[r2SCAN+rVV10] Q³ α-cristobalite SiO₂(101) surface (4.9 SiOH nm⁻²), gain peak (mostly the O-H stretch of hydrogen-bonded OH bonded to Si; the higher in wavenumber of 2 such) in the infrared difference spectrum (after less before, reacting groups only, field normal to the surface, 20 cm-1 line width) of the step O-H* + Mo(NMe2)4 → O-Mo(NMe2)3* + HNMe2, 1.6 nm² surface cell (remark: such values missed their lab check in r2SCAN+rVV10; the product may have lower forms): harmonic frequency = 3544 cm-1
[r2SCAN+rVV10] NH₂/NH-terminated β-Si₃N₄(0001) (6.0 NH₂ nm⁻², 6.0 NH nm⁻²), band of the wag of NH2 bonded to Si (mixed with the Si-N stretch of NH2 bonded to Hf and Si; one mode per cell) at the reacting site after the step N-H* + N-Hf(NH2)3* → (N)2Hf(NH2)2* + NH3 (earlier: HfCl4 binds at N-H and loses Cl as HCl, then NH3 replaces the grafted group's Cl with NH2, releasing HCl (three times)), 1.5 nm² surface cell (remark: such values missed their lab check in r2SCAN+rVV10; the product may have lower forms): harmonic frequency = 745 cm-1